Computed values

Compound, Case, Theory, Remark, Result
hydrogenated amorphous silicon nitride (SiN:H) with 20% H (modelled as Si44N62H26), "reaction Si-N + H2 → Si-H + H-N of one molecule with one Si-N bond, at one 1.78 Å bond picked for a low product, with the attacked Si bonded to 4 N, and the leaving N to 3 Si at angles of 124° and 124° to the bond", transition-state theory on r2SCAN+rVV10, not checked against measurements; the glass is a bond-switching model; other bonds change too; no tunnelling or back reaction, "decadic logarithm of the kinetic prefactor in s⁻¹ with the zero-point vibrational term at 25 °C 12.2; log10 of the first-order rate constant in s⁻¹ at 400 °C for a molecule adjacent to the bond 2.9; log₁₀ of the pseudo-first-order rate constant per bond in s⁻¹, in equilibrium with gas at 1 bar and 400 °C -3.6; decadic logarithm of the kinetic prefactor in s⁻¹ with the zero-point vibrational term at 400 °C 12.1; log10 of the first-order rate constant in s⁻¹ at 900 °C for a molecule adjacent to the bond 6.6; log₁₀ of the pseudo-first-order rate constant per bond in s⁻¹, in equilibrium with gas at 1 bar and 900 °C 0.7"
amorphous SiOₓ with x = 1.75 (modelled as Si40O70), "reaction Si-O + HF → Si-F + H-O of one molecule with one Si-O bond, at one 1.65 Å bond picked for a low transition state, with the attacked Si bonded to 3 O and 1 Si, and the leaving O to 2 Si at an angle of 135° to the bond", transition-state theory on r2SCAN+rVV10, not checked against measurements; the glass is a bond-switching model; no tunnelling or back reaction, "decadic logarithm of the kinetic prefactor in s⁻¹ with the zero-point vibrational term at 25 °C 13.7; log10 of the first-order rate constant in s⁻¹ at 400 °C for a molecule adjacent to the bond 7.7; log₁₀ of the pseudo-first-order rate constant per bond in s⁻¹, in equilibrium with gas at 1 bar and 400 °C 4.4; decadic logarithm of the kinetic prefactor in s⁻¹ with the zero-point vibrational term at 400 °C 12.9; log10 of the first-order rate constant in s⁻¹ at 900 °C for a molecule adjacent to the bond 9.7; log₁₀ of the pseudo-first-order rate constant per bond in s⁻¹, in equilibrium with gas at 1 bar and 900 °C 5.0"
hydrogen-free a-SiOC containing 9 at.% carbon (Si₄₂C₁₀O₆₄ cell), "reaction Si-O + H2O → Si-OH + H-O of one molecule with one Si-O bond, attack at the Si of one SiO3C1 unit, 1.63 Å bond taken as typical, leaving O shared by 2 Si with a bridging angle of 139°", transition-state theory on r2SCAN+rVV10, "not checked against measurements; the glass is a bond-switching model; other bonds change too; the highest of 3 saddles; includes the molecule's move from another atom, where it may react more easily; rough, as the saddle's unstable mode wasn't resolved; no tunnelling or back reaction", decadic logarithm of the kinetic prefactor in s⁻¹ with the zero-point vibrational term at 25 °C 13.6; log10 of the first-order rate constant in s⁻¹ at 400 °C for a molecule adjacent to the bond 2.2; decadic logarithm of the kinetic prefactor in s⁻¹ with the zero-point vibrational term at 400 °C 13.3; log10 of the first-order rate constant in s⁻¹ at 900 °C for a molecule adjacent to the bond 6.9; decadic logarithm of the kinetic prefactor in s⁻¹ with the zero-point vibrational term at 900 °C 13.3
ordinary-density a-SiO₂ constructed with a bond-switching algorithm, "reaction Si-O + HF → Si-F + H-O of one molecule with one Si-O bond, one scissile bond of 1.64 Å selected for a low-lying transition state, with 4 O around the target Si and 2 Si around the leaving O, whose other bond is at 129° to it", transition-state theory on r2SCAN+rVV10, not checked against measurements; the glass is a bond-switching model; the highest of 2 saddles; no tunnelling or back reaction, "decadic logarithm of the kinetic prefactor in s⁻¹ with the zero-point vibrational term at 25 °C 13.3; log10 of the first-order rate constant in s⁻¹ at 400 °C for a molecule adjacent to the bond 5.7; log₁₀ of the pseudo-first-order rate constant per bond in s⁻¹, in equilibrium with gas at 1 bar and 400 °C 3.2; decadic logarithm of the kinetic prefactor in s⁻¹ with the zero-point vibrational term at 400 °C 12.5; log10 of the first-order rate constant in s⁻¹ at 900 °C for a molecule adjacent to the bond 8.3; log₁₀ of the pseudo-first-order rate constant per bond in s⁻¹, in equilibrium with gas at 1 bar and 900 °C 4.2"
porous methylated silica glass (SiCOH) containing two CH3 groups per three Si (modeled by Si₂₇C₁₈O₄₅H₅₄), "reaction Si-CH3 + H2 → Si-H + CH4 of one molecule with one Si-CH3 bond, a single typical 1.84 Å bond between the attacked Si (bound to 3 O, 1 C) and the leaving C (bound to 3 H, 1 Si, angles to the bond 111°, 111°, 111°)", transition-state theory on r2SCAN+rVV10, not checked against measurements; the glass is a bond-switching model; other bonds change too; no tunnelling or back reaction, decadic logarithm of the kinetic prefactor in s⁻¹ with the zero-point vibrational term at 900 °C 9.8
amorphous Si2N2O, "reaction Si-O + HCl → Si-Cl + H-O of one molecule with one Si-O bond, at one 1.6 Å bond picked as typical, with the attacked Si bonded to 3 O and 1 N, and the leaving O to 2 Si at an angle of 145° to the bond", transition-state theory on r2SCAN+rVV10, not checked against measurements; a learned potential made the glass; other bonds change too; the attacked bond doesn't fully break; no tunnelling or back reaction, "decadic logarithm of the kinetic prefactor in s⁻¹ with the zero-point vibrational term at 25 °C 12.1; log10 of the first-order rate constant in s⁻¹ at 400 °C for a molecule adjacent to the bond 3.4; log₁₀ of the pseudo-first-order rate constant per bond in s⁻¹, in equilibrium with gas at 1 bar and 400 °C -20.3; decadic logarithm of the kinetic prefactor in s⁻¹ with the zero-point vibrational term at 400 °C 12.7; log10 of the first-order rate constant in s⁻¹ at 900 °C for a molecule adjacent to the bond 7.6; log₁₀ of the pseudo-first-order rate constant per bond in s⁻¹, in equilibrium with gas at 1 bar and 900 °C -9.4"
fluorosilicate glass (SiOF) with 7% F (modelled as Si36F8O68), "reaction Si-F + H2O → Si-OH + HF of one molecule with one Si-F bond, at one 1.58 Å bond picked as typical, with the attacked Si bonded to F at 1.58, O at 1.60, O at 1.61 and O at 1.61 Å, and the leaving F to 1 Si", transition-state theory on r2SCAN+rVV10, not checked against measurements; the glass is a bond-switching model; no tunnelling or back reaction, decadic logarithm of the kinetic prefactor in s⁻¹ with the zero-point vibrational term at 900 °C 13.1
a-Ta₂O₅, "reaction Ta-O + HF → Ta-F + H-O of one molecule with one Ta-O bond, for one representative 1.84 Å Ta–O bond, attacked Ta coordinated by 6 O, leaving O by 2 Ta, Ta–O–Ta angle 145°", transition-state theory on r2SCAN+rVV10, not checked against measurements; a learned potential made the glass; other bonds change too; the attacked bond doesn't fully break; a higher saddle may lie on the way; no tunnelling or back reaction, decadic logarithm of the kinetic prefactor in s⁻¹ with the zero-point vibrational term at 25 °C 12.9; decadic logarithm of the kinetic prefactor in s⁻¹ with the zero-point vibrational term at 400 °C 12.4; decadic logarithm of the kinetic prefactor in s⁻¹ with the zero-point vibrational term at 900 °C 12.2
amorphous SiO_x network with stoichiometry x = 1.5 (represented by Si₄₄O₆₆), "reaction Si-Si + HF → Si-F + H-Si of one molecule with one Si-Si bond, one 2.42 Å bond screened for low saddle-point energy, nearest neighbours 2 O plus 2 Si for the attacked Si and 2 O plus 2 Si for the leaving Si, whose remaining bonds lie 101°, 105° and 125° from this one", transition-state theory on r2SCAN+rVV10, not checked against measurements; the glass is a bond-switching model; other bonds change too; no tunnelling or back reaction, "decadic logarithm of the kinetic prefactor in s⁻¹ with the zero-point vibrational term at 25 °C 14.2; log10 of the first-order rate constant in s⁻¹ at 400 °C for a molecule adjacent to the bond 5.6; log₁₀ of the pseudo-first-order rate constant per bond in s⁻¹, in equilibrium with gas at 1 bar and 400 °C 2.0; decadic logarithm of the kinetic prefactor in s⁻¹ with the zero-point vibrational term at 400 °C 13.0; log10 of the first-order rate constant in s⁻¹ at 900 °C for a molecule adjacent to the bond 8.4; log₁₀ of the pseudo-first-order rate constant per bond in s⁻¹, in equilibrium with gas at 1 bar and 900 °C 3.8"
amorphous organosilicate dielectric (SiCOH) with a CH₂ bridge fraction of 0.25 (model composition Si₃₂C₁₆O₄₈H₃₂), "reaction Si-O + HCl → Si-Cl + H-O of one molecule with one Si-O bond, for one representative 1.62 Å Si–O bond, attacked Si coordinated by 4 O, leaving O by 2 Si, Si–O–Si angle 144°", transition-state theory on r2SCAN+rVV10, not checked against measurements; the glass is a bond-switching model; the attacked bond doesn't fully break; no tunnelling or back reaction, "decadic logarithm of the kinetic prefactor in s⁻¹ with the zero-point vibrational term at 25 °C 10.8; log10 of the first-order rate constant in s⁻¹ at 400 °C for a molecule adjacent to the bond -1.7; log₁₀ of the pseudo-first-order rate constant per bond in s⁻¹, in equilibrium with gas at 1 bar and 400 °C -6.2; decadic logarithm of the kinetic prefactor in s⁻¹ with the zero-point vibrational term at 400 °C 11.4; log10 of the first-order rate constant in s⁻¹ at 900 °C for a molecule adjacent to the bond 4.1; log₁₀ of the pseudo-first-order rate constant per bond in s⁻¹, in equilibrium with gas at 1 bar and 900 °C -1.2"
amorphous hydrogenated silicon carbonitride (a-SiCN:H) containing 39 at.% hydrogen (Si₃₆N₂₂C₂₈H₅₄ model), "reaction Si-N + CH3OH → Si-OCH3 + H-N of one molecule with one Si-N bond, local geometry of one site picked for a low-energy final state: 1.79 Å bond from the attacked Si (4 N ligands) to the leaving N (bound to 3 Si, angles to the bond 112° and 127°)", transition-state theory on r2SCAN+rVV10, not checked against measurements; the glass is a bond-switching model; no tunnelling or back reaction, decadic logarithm of the kinetic prefactor in s⁻¹ with the zero-point vibrational term at 900 °C 10.5
a-Al₂SiO₅, "reaction Al-O + H2O → Al-OH + H-O of one molecule with one Al-O bond, single representative site, r(Al–O) = 1.87 Å, 5 O on the attacked Al, 4 Al on the leaving O, angles to the bond 84°/123°/138°", transition-state theory on r2SCAN+rVV10, "not checked against measurements; a learned potential made the glass; other bonds change too; the highest of 2 saddles; includes the molecule's move from another atom, where it may react more easily; no tunnelling or back reaction", decadic logarithm of the kinetic prefactor in s⁻¹ with the zero-point vibrational term at 25 °C 13.7; decadic logarithm of the kinetic prefactor in s⁻¹ with the zero-point vibrational term at 400 °C 13.6; decadic logarithm of the kinetic prefactor in s⁻¹ with the zero-point vibrational term at 900 °C 13.6
amorphous SiO2 with one OH group to six Si (modelled as Si36O75H6), "reaction Si-OH + HCl → Si-Cl + H2O of one molecule with one Si-OH bond, at one 1.61 Å bond picked for a low transition state, with the attacked Si bonded to 4 O, and the leaving O to 1 H and 1 Si at an angle of 125° to the bond", transition-state theory on r2SCAN+rVV10, not checked against measurements; the glass is a bond-switching model; the highest of 2 saddles; no tunnelling or back reaction, "decadic logarithm of the kinetic prefactor in s⁻¹ with the zero-point vibrational term at 25 °C 11.2; log10 of the first-order rate constant in s⁻¹ at 400 °C for a molecule adjacent to the bond 4.6; log₁₀ of the pseudo-first-order rate constant per bond in s⁻¹, in equilibrium with gas at 1 bar and 400 °C -0.3; decadic logarithm of the kinetic prefactor in s⁻¹ with the zero-point vibrational term at 400 °C 11.5; log10 of the first-order rate constant in s⁻¹ at 900 °C for a molecule adjacent to the bond 7.6; log₁₀ of the pseudo-first-order rate constant per bond in s⁻¹, in equilibrium with gas at 1 bar and 900 °C 2.0"
silicon-rich hydrogenated amorphous silicon nitride (SiN:H) with 13% H (modelled as Si52N56H16), "reaction Si-N + HF → Si-F + H-N of one molecule with one Si-N bond, at one 1.75 Å bond picked as typical, with the attacked Si bonded to 1 H and 3 N, and the leaving N to 3 Si at angles of 108° and 125° to the bond", transition-state theory on r2SCAN+rVV10, not checked against measurements; the glass is a bond-switching model; the attacked bond doesn't fully break; no tunnelling or back reaction, "decadic logarithm of the kinetic prefactor in s⁻¹ with the zero-point vibrational term at 25 °C 12.6; log10 of the first-order rate constant in s⁻¹ at 400 °C for a molecule adjacent to the bond 3.5; log₁₀ of the pseudo-first-order rate constant per bond in s⁻¹, in equilibrium with gas at 1 bar and 400 °C 0.5; decadic logarithm of the kinetic prefactor in s⁻¹ with the zero-point vibrational term at 400 °C 12.2; log10 of the first-order rate constant in s⁻¹ at 900 °C for a molecule adjacent to the bond 7.0; log₁₀ of the pseudo-first-order rate constant per bond in s⁻¹, in equilibrium with gas at 1 bar and 900 °C 2.6"
amorphous carbon-doped silicon oxide (SiCOH) with a methyl/Si molar ratio of one third (represented by Si₃₀C₁₀O₅₅H₃₀), "reaction Si-O + NH3 → Si-NH2 + H-O of one molecule with one Si-O bond, for one representative 1.62 Å Si–O bond, attacked Si coordinated by 4 O, leaving O by 2 Si, Si–O–Si angle 137°", transition-state theory on r2SCAN+rVV10, not checked against measurements; the glass is a bond-switching model; no tunnelling or back reaction, decadic logarithm of the kinetic prefactor in s⁻¹ with the zero-point vibrational term at 900 °C 11.6
hydrogenated amorphous SiC with 42 atomic percent hydrogen (simulated as Si₄₀C₄₄H₆₀), "reaction Si-Si + H2O → Si-OH + H-Si of one molecule with one Si-Si bond, one 2.4 Å bond screened for low saddle-point energy, nearest neighbours 3 C plus 1 Si for the attacked Si and 3 C plus 1 Si for the leaving Si, whose remaining bonds lie 96°, 101° and 118° from this one", transition-state theory on r2SCAN+rVV10, not checked against measurements; the glass is a bond-switching model; other bonds change too; no tunnelling or back reaction, decadic logarithm of the kinetic prefactor in s⁻¹ with the zero-point vibrational term at 900 °C 11.0
a-Si₄O₅N₂, "reaction Si-O + H2O → Si-OH + H-O of one molecule with one Si-O bond, attack at the Si of one SiO3N1 unit, 1.61 Å bond taken as typical, leaving O shared by 2 Si with a bridging angle of 149°", transition-state theory on r2SCAN+rVV10, not checked against measurements; a learned potential made the glass; no tunnelling or back reaction, decadic logarithm of the kinetic prefactor in s⁻¹ with the zero-point vibrational term at 900 °C 12.0
phosphorus-doped oxide (PSG) with 1 P per 8 Si (Si₃₂P₄O₇₄ cell), "reaction Si-O + H2 → Si-H + H-O of one molecule with one Si-O bond, for one representative 1.62 Å Si–O bond, attacked Si coordinated by 4 O, leaving O by 2 Si, Si–O–Si angle 137°", transition-state theory on r2SCAN+rVV10, not checked against measurements; the glass is a bond-switching model; no tunnelling or back reaction, decadic logarithm of the kinetic prefactor in s⁻¹ with the zero-point vibrational term at 900 °C 11.5
"H-containing amorphous SiBCN (8 at.% H, simulated as Si₂₈B₂₄N₅₄C₈H₁₀)", "reaction B-C + H2 → B-H + H-C of one molecule with one B-C bond, one representative bond, d(B–C) = 1.57 Å, attacked B bound to 2 N + 1 C, leaving C to 2 B + 2 Si, angles to the bond at C = 108°, 113°, 114°", transition-state theory on r2SCAN+rVV10, not checked against measurements; the glass is a bond-switching model; other bonds change too; no tunnelling or back reaction, decadic logarithm of the kinetic prefactor in s⁻¹ with the zero-point vibrational term at 25 °C 12.7; decadic logarithm of the kinetic prefactor in s⁻¹ with the zero-point vibrational term at 400 °C 12.7; decadic logarithm of the kinetic prefactor in s⁻¹ with the zero-point vibrational term at 900 °C 12.6
a-As₂Se₃, "reaction As-As + H2O → As-OH + H-As of one molecule with one As-As bond, at one 2.57 Å bond picked for a low transition state and for a low product, with the attacked As bonded to 2 Se and 1 As, and the leaving As to 2 Se and 1 As at angles of 97° and 98° to the bond", transition-state theory on r2SCAN+rVV10, not checked against measurements; a learned potential made the glass; a higher saddle may lie on the way; no tunnelling or back reaction, decadic logarithm of the kinetic prefactor in s⁻¹ with the zero-point vibrational term at 900 °C 12.2
borosilicate glass with four B to 15 Si (modelled as Si30B8O72), "reaction B-O + NH3 → B-NH2 + H-O of one molecule with one B-O bond, at one 1.36 Å bond picked for a low transition state, with the attacked B bonded to 3 O, and the leaving O to 1 B and 1 Si at an angle of 141° to the bond", transition-state theory on r2SCAN+rVV10, not checked against measurements; the glass is a bond-switching model; no tunnelling or back reaction, decadic logarithm of the kinetic prefactor in s⁻¹ with the zero-point vibrational term at 900 °C 13.4
"amorphous Si₂₈B₆P₄O₇₅ (BPSG, 3 B : 2 P : 14 Si)", "reaction B-O + NH3 → B-NH2 + H-O of one molecule with one B-O bond, for one 1.36 Å bond taken as typical, with O (linking 1 B and 1 Si at 127°) displaced from the attacked B (3-fold coordinated by O)", transition-state theory on r2SCAN+rVV10, not checked against measurements; the glass is a bond-switching model; no tunnelling or back reaction, "decadic logarithm of the kinetic prefactor in s⁻¹ with the zero-point vibrational term at 25 °C 15.5; log10 of the first-order rate constant in s⁻¹ at 400 °C for a molecule adjacent to the bond 0.9; log₁₀ of the pseudo-first-order rate constant per bond in s⁻¹, in equilibrium with gas at 1 bar and 400 °C -2.3; decadic logarithm of the kinetic prefactor in s⁻¹ with the zero-point vibrational term at 400 °C 14.1; log10 of the first-order rate constant in s⁻¹ at 900 °C for a molecule adjacent to the bond 6.2; log₁₀ of the pseudo-first-order rate constant per bond in s⁻¹, in equilibrium with gas at 1 bar and 900 °C 1.0"
a-MgSiO₃, "reaction Si-O + H2O → Si-OH + H-O of one molecule with one Si-O bond, at one 1.6 Å bond of the attacked SiO4 unit, selected for low transition-state energy, the leaving O bound to 1 Si and 3 Mg at 116°, 118° and 139° from the bond", transition-state theory on r2SCAN+rVV10, "not checked against measurements; a learned potential made the glass; other bonds change too; includes the molecule's move from another atom, where it may react more easily; rough, as the saddle's unstable mode wasn't resolved; the attacked bond doesn't fully break; no tunnelling or back reaction", decadic logarithm of the kinetic prefactor in s⁻¹ with the zero-point vibrational term at 25 °C 13.4; decadic logarithm of the kinetic prefactor in s⁻¹ with the zero-point vibrational term at 400 °C 13.4; decadic logarithm of the kinetic prefactor in s⁻¹ with the zero-point vibrational term at 900 °C 13.4
"H-containing amorphous SiOCN (11 at.% H, simulated as Si₄₀O₄₀N₁₈C₁₀H₁₄)", "reaction Si-N + H2O → Si-OH + H-N of one molecule with one Si-N bond, one bond of length 1.75 Å, chosen for low product energy, between the attacked Si (bound to 2 O and 2 N) and the departing N (bound to 3 Si, at 125° and 126° to the bond)", transition-state theory on r2SCAN+rVV10, not checked against measurements; the glass is a bond-switching model; no tunnelling or back reaction, decadic logarithm of the kinetic prefactor in s⁻¹ with the zero-point vibrational term at 900 °C 11.8
methyl-terminated OSG (SiCOH) with Me/Si = 1.0 (Si₂₂C₂₂O₃₃H₆₆ cell), "reaction Si-O + H2O → Si-OH + H-O of one molecule with one Si-O bond, one bond selected for low E_TS, r = 1.62 Å, θ(Si–O–Si) = 152°, nearest neighbors of attacked Si: 3 O and 1 C, of leaving O: 2 Si", transition-state theory on r2SCAN+rVV10, not checked against measurements; the glass is a bond-switching model; no tunnelling or back reaction, "decadic logarithm of the kinetic prefactor in s⁻¹ with the zero-point vibrational term at 25 °C 13.8; log10 of the first-order rate constant in s⁻¹ at 400 °C for a molecule adjacent to the bond 3.3; log₁₀ of the pseudo-first-order rate constant per bond in s⁻¹, in equilibrium with gas at 1 bar and 400 °C -2.6; decadic logarithm of the kinetic prefactor in s⁻¹ with the zero-point vibrational term at 400 °C 12.8; log10 of the first-order rate constant in s⁻¹ at 900 °C for a molecule adjacent to the bond 7.0; log₁₀ of the pseudo-first-order rate constant per bond in s⁻¹, in equilibrium with gas at 1 bar and 900 °C 0.7"
amorphous Al3O3N, "reaction Al-N + H2O → Al-OH + H-N of one molecule with one Al-N bond, at one 1.82 Å bond picked as typical, with the attacked Al bonded to 2 O and 2 N, and the leaving N to 4 Al at angles of 106°, 115° and 127° to the bond", transition-state theory on r2SCAN+rVV10, "not checked against measurements; a learned potential made the glass; other bonds change too; includes the molecule's move from another atom, where it may react more easily; the attacked bond doesn't fully break; no tunnelling or back reaction", decadic logarithm of the kinetic prefactor in s⁻¹ with the zero-point vibrational term at 25 °C 14.7; decadic logarithm of the kinetic prefactor in s⁻¹ with the zero-point vibrational term at 400 °C 13.9; decadic logarithm of the kinetic prefactor in s⁻¹ with the zero-point vibrational term at 900 °C 13.8
amorphous sp²-bonded BN, "reaction B-N + HF → B-F + H-N of one molecule with one B-N bond, at one 1.46 Å bond picked as typical, with the attacked B bonded to 3 N, and the leaving N to 3 B at angles of 121° and 129° to the bond", transition-state theory on r2SCAN+rVV10, not checked against measurements; the glass is a bond-switching model; no tunnelling or back reaction, "decadic logarithm of the kinetic prefactor in s⁻¹ with the zero-point vibrational term at 25 °C 13.4; log10 of the first-order rate constant in s⁻¹ at 400 °C for a molecule adjacent to the bond 3.8; log₁₀ of the pseudo-first-order rate constant per bond in s⁻¹, in equilibrium with gas at 1 bar and 400 °C 1.0; decadic logarithm of the kinetic prefactor in s⁻¹ with the zero-point vibrational term at 400 °C 12.6; log10 of the first-order rate constant in s⁻¹ at 900 °C for a molecule adjacent to the bond 7.3; log₁₀ of the pseudo-first-order rate constant per bond in s⁻¹, in equilibrium with gas at 1 bar and 900 °C 3.0"
amorphous LaAlO3, "reaction La-O + NH3 → La-NH2 + H-O of one molecule with one La-O bond, at one 2.79 Å bond picked for a low transition state, with the attacked La bonded to 6 O, and the leaving O to 4 La at angles of 87°, 127° and 130° to the bond", transition-state theory on r2SCAN+rVV10, not checked against measurements; a learned potential made the glass; other bonds change too; the attacked bond doesn't fully break; no tunnelling or back reaction, decadic logarithm of the kinetic prefactor in s⁻¹ with the zero-point vibrational term at 25 °C 15.4; decadic logarithm of the kinetic prefactor in s⁻¹ with the zero-point vibrational term at 400 °C 14.2; decadic logarithm of the kinetic prefactor in s⁻¹ with the zero-point vibrational term at 900 °C 13.8